First-principles data

- oxygen-vacancy–hydrogen complex near the interface of o-Hf0.5Zr0.5O2(100) grown on a-SiO2, located 1.8 Å inside the orthorhombic Hf0.5Zr0.5O2 layer from interface 1: DFT (r2SCAN) (remark: one site in one model; the same calculation in HSE06 missed its lab check) thermodynamic transition level (+1/-1) with respect to the valence band maximum of orthorhombic Hf0.5Zr0.5O2 3.92 eV